| compound | case | functional | remark | result |
|---|---|---|---|---|
| pristine W(110) | reaction MoCl5 → MoCl4* + Cl* at a full inhibitor layer of imidazole (bound by imidazole → C3H3N2* + ½ H2; 6.1 per nm²), less one molecule per cell,, 1.48 nm² supercell, gas pressure 10 Pa | transition-state theory on rev-vdW-DF2//r2SCAN+rVV10 | not checked against measurements; each molecule is taken to wait as the bound ion; the adsorbed precursor is ionized, so this holds only at about one per cell; the inhibitors move aside, over an unknown barrier; with estimated vibrations | log10(r_fwd / s⁻¹) per site at 400 °C, reverse reaction neglected 4.1 |
| amorphous SiO2 with 4.1 OH per nm² | bis(N,N'-diisopropylacetamidinato)manganese adsorbed on a full inhibitor layer of (dimethylamino)trimethylsilane (bound by SiMe3(NMe2) + H* → SiC3H9* + C2H7N; 2.8 per nm²), less one molecule per cell,, 1.45 nm² cell | HSE06-D3(BJ)//r2SCAN+rVV10 | not checked against measurements; crowded by its periodic images; one patch of a glass that a learned potential made; the slab has a lower form | adsorption energy of the intact molecule, negative when bound -0.96 eV |
| amorphous HfO2 with 6.7 F per nm² | reaction [C6H6N]H* + Ru(EtCp)2 → [C6H6N]Ru(EtCp)* + EtCpH (Ru(EtCp)2 = bis(ethylcyclopentadienyl)ruthenium) at a full inhibitor layer of aniline (bound by aniline → aniline*; 3.3 per nm²), less one molecule per cell,, 1.19 nm² cell, gas at 10 Pa | transition-state theory on r2SCAN+rVV10 | not checked against measurements; an unconfirmed saddle; one patch of a glass that a learned potential made; other bonds change too; the slab has a lower form; with estimated vibrations | Arrhenius activation energy for reaction from the adsorbed state (250 °C) 3.08 eV; log10 of the first-order pre-exponential factor for reaction of the adsorbed species in s⁻¹ at 250 °C 13.3; log10(k/s⁻¹) from the adsorbed state at 250 °C -16.4; common logarithm of the rate coefficient for the reverse process (per second) at 250 °C 3.9; decadic logarithm of the reaction probability per incident molecule at 250 °C -25.2 |
| bare Cu(100) | reaction Ru(EtCp)2 → C14H17Ru* + H* (by C-H scission; Ru(EtCp)2 = bis(ethylcyclopentadienyl)ruthenium) at a full inhibitor layer of aniline (bound by aniline → C6H6N* + ½ H2; 3.9 per nm²), less one molecule per cell,, 1.01 nm² cell | rev-vdW-DF2//r2SCAN+rVV10 | not checked against measurements; the inhibitors move aside, over an unknown barrier | transition-state energy relative to the separated reactants 0.75 eV; shift of the transition-state energy by the inhibitor, inhibited less uninhibited surface, each at its best site 0.47 eV; final-state energy with products adsorbed, relative to reactants at infinite separation 0.10 eV |
| pristine Mo(110) | reaction InCp → C5H4In* + H* (by C-H scission; InCp = (cyclopentadienyl)indium) at a full inhibitor layer of (dimethylamino)trimethylsilane (bound by SiMe3(NMe2) → SiC5H14N* + ½ H2; 2.0 per nm²), 1.54 nm² supercell | rev-vdW-DF2//r2SCAN+rVV10 | not checked against measurements; the inhibitors move aside, over an unknown barrier | final-state energy with products adsorbed, relative to reactants at infinite separation -1.61 eV |
| a-Al2O3 at 7.2 OH nm⁻² with surface-bound O-Co(C5H5)* from the CoCp2 + O-H* ligand-exchange step with cyclopentadiene elimination | reaction Co(C5H5)* + H2 → CoH(C5H5)* + H* (with that H on an atom that held the fragment), 1.11 nm² supercell | ωB97M-V//r2SCAN+rVV10 | not checked against measurements; includes a rearrangement of the surface; one patch of a glass that a learned potential made; the precursor's own reaction is doubtful; the reference surface isn't in its lowest form; the slab has a lower form | surface reaction barrier starting from the adsorbed state 0.37 eV |
| pristine (100) surface of TiN | Mo(CO)6 adsorbed on a full inhibitor layer of trimethoxy(propyl)silane (bound by Si(nPr)(OMe)3 → SiC5H13O2* + CH3O*; 1.7 per nm²), 1.78 nm² supercell | transition-state theory on optB88-vdW//r2SCAN+rVV10 | not checked against measurements; with estimated vibrations | activation energy of non-dissociative desorption at 250 °C (Arrhenius) 0.71 eV; log10 of the molecular desorption rate constant in s⁻¹ at 150 °C 10.4; log10 of the molecular desorption rate constant in s⁻¹ at 250 °C 12.1 |
| pristine Ru(0001) | reaction [C5H7O2]* + HfCp2Me2 → Me* + [C5H7O2]Hf(C5H5)2Me* (HfCp2Me2 = bis(cyclopentadienyl)dimethylhafnium) at a full inhibitor layer of acetylacetone (enol) (bound by Hacac → C5H7O2* + ½ H2; 2.5 per nm²), 1.57 nm² supercell, gas pressure 10 Pa | transition-state theory on optB88-vdW//r2SCAN+rVV10 | not checked against measurements; other bonds change too; with estimated vibrations | log10 of the net rate per site in s⁻¹ at 150 °C, ignoring competing reactions -0.3; log10 of the net rate per site in s⁻¹ at 250 °C, ignoring competing reactions -0.9; log10 of the net rate per site in s⁻¹ at 350 °C, ignoring competing reactions -2.1 |
| pristine TiN(100) compared to amorphous Si3N4 bearing NH2 (4.3 nm⁻²) and NH (4.3 nm⁻²) | initial uptake of SiH3(NSi2H6) with no inhibitor, precursor supplied at 10 Pa | transition-state theory on optB88-vdW//r2SCAN+rVV10 (no better than guessing on published processes) | r2SCAN+rVV10 missed its lab check on sticking probabilities; first steps on ideal surfaces, not a film's selectivity; one patch of a glass that a learned potential made; the limits are for a further step that takes 1 s or no time; the slab has a lower form; this approach missed its lab check on selectivity; uptake on Si3N4 may be too low; uptake on TiN(100) may be too high | lower bound on log₁₀(r_TiN(100)/r_Si3N4) at 250 °C 5.8; lower bound on log₁₀(r_TiN(100)/r_Si3N4) at 350 °C 4.6 |
| a-Si3N4 with 4.3 NH2/nm² and 4.3 NH/nm² | tetrakis(dimethylamido)hafnium adsorbed on a full inhibitor layer of benzoic acid (bound by PhCOOH + NH2* → C7H5O2* + NH3; 4.3 per nm²), 1.16 nm² supercell | rev-vdW-DF2//r2SCAN+rVV10 | not checked against measurements; one patch of a glass that a learned potential made; the slab has a lower form | adsorption energy of the intact molecule, negative when bound -0.67 eV |